Computed values

CsCl-type rubidium chloride / PBEsol+SOC / effective mass of electrons 0.36 m_e; vs measured: RbCl (Fm-3m): electron mass = 1.03 m_e (polaron mass, cyclotron resonance)